{"compound": "Ga3P2As(11-20) surface", "space_group": "P3m1", "system": "d_slab = 5.8 Å", "method": "HSE06@PBE", "calculated smallest direct gap [eV]": 1.268}
{"compound": "ordered Hf0.5Zr0.5Cl4", "space_group": "P2", "method": "PBE0", "remark": "doubtful: it includes the strain energy of another functional's geometry", "energy of mixing from HfCl4 and ZrCl4 in the P2/c structure [meV/atom]": -0.110}
{"compound": "ordered K1.5Na0.5SO4", "space_group": "P-3m1", "system": "Rb substituting for K (20-fold site), substitution level 1/9", "method": "PET-OMat-S+D3(BJ) (machine-learned potential)", "substitution energy [eV]": 0.20}
{"compound": "ordered In0.5Ga0.5S", "system": "2D sheet", "method": "GGA-PBEsol", "remark": "doubtful", "electron affinity [eV]": 4.15}
{"compound": "SnCaZn2Hf4O12", "space_group": "Immm", "method": "SevenNet-l3i5 (machine-learned potential)", "volume [Å³ per atom]": 12.5}
{"compound": "zirconium oxide(010) surface", "space_group": "Pnma", "system": "d_slab = 3.4 Å", "method": "GGA-PBEsol", "ionization potential [eV]": 7.21}
{"compound": "ordered Mg0.5Zn0.5O", "space_group": "P-4m2", "system": "Ag substituting for Mg, substitution level 1/8", "method": "DFT-LDA", "substitution energy [eV]": 6.58}
{"compound": "Mg2HfSnO6 (magnesium hafnium tin oxide)", "space_group": "R3", "method": "GGA-PBEsol", "elastic constant C44 [GPa]": 98.45, "highest zone-centre vibration of the computed cell [cm⁻¹]": 720.6, "Poisson's ratio (Hill average)": 0.268, "longitudinal speed of sound in a polycrystal [km/s]": 6.711, "transverse speed of sound in a polycrystal [km/s]": 3.780, "elastic Debye temperature [K]": 559.1}
{"compound": "Cd3SSe2", "space_group": "Cm", "method": "GGA-PBEsol", "energy of formation [eV per atom]": -0.57}
{"compound": "CaMg2S3O12", "space_group": "P6_3/m", "system": "Li substituting for Mg, substitution level 1/4", "method": "DFT-LDA", "remark": "doubtful: it includes the strain energy of another functional's geometry", "substitution energy [eV]": 4.01}
{"compound": "InAl2Sb3 (indium aluminum antimonide)", "space_group": "I-4m2", "system": "(100)-oriented surface, d_slab = 8.9 Å", "method": "GGA-PBEsol", "surface energy [J/m²]": 0.55}
{"compound": "CoPtNi", "space_group": "P3m1", "system": "(11-20) surface, 6.6 Å film", "method": "GGA-PBE", "surface energy [J/m²]": 1.97}
{"compound": "In2AlGaSSe3", "space_group": "P3m1", "method": "PBE+D3(BJ)", "remark": "doubtful: the cell and its end members may not have kept one structure", "energy of mixing from In2Ga2SSe3 and In2Al2SSe3 in the P3m1 structure [meV/atom]": -9.478}
{"compound": "Be3Mn", "space_group": "Pm-3m", "system": "(111) surface, 9.3 Å film", "method": "DFT-LDA", "remark": "doubtful", "work function [eV]": 5.42}
{"compound": "ordered PtS0.5SeTe0.5", "space_group": "P3m1", "system": "As substituting for S, substitution level 1/4", "method": "rev-vdW-DF2", "substitution energy [eV]": 0.31}
{"compound": "AuCu3-type YIn3", "method": "DFT-LDA", "remark": "doubtful: it includes the strain energy of another functional's geometry", "energy of formation [eV per atom]": -0.51}
{"compound": "Ni-Cu compound NiCu4", "space_group": "C2/m", "system": "(100)-oriented surface, d_slab = 3.6 Å", "method": "MACE-MPA-0 (machine-learned potential)", "surface energy [J/m²]": 1.56}
{"compound": "NbTi3C4 (niobium titanium carbide)", "space_group": "R-3m", "system": "P substituting for C (next to 3 Nb and 3 Ti), doped with 25% phosphorus", "method": "WC", "density of states within about 0.4 eV of the Fermi level [states/eV per atom]": 0.343}
{"compound": "PdSeS", "space_group": "P2_1/c", "system": "Ir substituting for Pd (site 2 of 2), doped with 12.5% iridium", "method": "revTPSS", "calculated gap between filled and empty levels [eV]": 0.000}
{"compound": "rock-salt lithium hydride(110) surface", "system": "d_slab = 14.1 Å", "method": "LAK", "ionization potential [eV]": 4.71}
{"compound": "Sc2TiSiO7(010) surface", "space_group": "Cm", "system": "d_slab = 13.0 Å", "method": "MACE-MPA-0+D3(BJ) (machine-learned potential)", "surface energy [J/m²]": 1.58}
{"compound": "chalcopyrite silver gallium ditelluride", "observed": "density = 6.05 g/cm³ (chalcopyrite, X-ray), a = 6.301, c = 11.96 Å (chalcopyrite, 298 K)", "method": "GGA-PBE", "density [g/cm³]": 5.681, "mean distance to the nearest neighbour [Å]": 2.711, "lattice constant a [Å]": 6.405, "lattice constant c [Å]": 12.34, "mean distance from Ga to its 4 nearest neighbours [Å]": 2.681}
{"compound": "CrAlO2Cl2", "space_group": "Pmm2", "system": "Mn substituting for Cr, substitution level 1/4", "method": "rev-vdW-DF2", "calculated widest gap near the Fermi level [eV]": 0.286, "calculated gap between filled and empty levels [eV]": 0.024}
{"compound": "HfN", "space_group": "P63/mmc", "system": "(10-10) surface, 5.4 Å film", "method": "SevenNet-l3i5 (machine-learned potential)", "surface energy [J/m²]": 1.99}
{"compound": "Nb2CP MAX phase", "system": "As substituting for P, substitution level 1/8", "method": "r²SCAN", "substitution energy [eV]": 0.59}
{"compound": "Au-Cu compound Au4Cu", "space_group": "R-3m", "system": "(10-11)-oriented surface, d_slab = 10.1 Å", "method": "GGA-PBEsol", "work function [eV]": 5.11}
{"compound": "aluminium antimonide(110) surface", "system": "d_slab = 6.6 Å", "method": "rVV10", "surface energy [J/m²]": 0.71}
{"compound": "ordered Ga0.5Al0.5N", "space_group": "P3m1", "system": "neutral Ga-site vacancy, periodic cell with 36 atoms", "method": "PBE0@PBE", "calculated widest gap near the Fermi level [eV]": 1.831, "calculated gap between filled and empty levels [eV]": 1.198, "net spin moment of the cell [μB]": 3, "largest spin moment on one atom [μB]": 0.230}
{"compound": "Ge3Si2C3(11-20) surface", "space_group": "P3m1", "system": "d_slab = 8.2 Å", "method": "GGA-PBE", "mean distance to the nearest neighbour [Å]": 1.931, "distance between the film's outermost nuclei [Å]": 8.709, "shortest distance between two atoms [Å]": 1.357}
{"compound": "C15 ZrZn2", "space_group": "Fd-3m", "system": "Ta substituting for Zr, substitution level 1/8", "method": "GGA-PBEsol", "substitution energy [eV]": 0.83}
{"compound": "In5N2P3", "space_group": "R3m", "method": "MACE-MPA-0 (machine-learned potential)", "lowest optical phonon at the zone centre (negative if imaginary) [cm⁻¹]": 35.97}
{"compound": "Sn4PbS3Te2(11-20) surface", "space_group": "R3m", "system": "d_slab = 6.5 Å", "method": "PW91", "remark": "doubtful: it includes the strain energy of another functional's geometry", "surface energy [J/m²]": 0.41}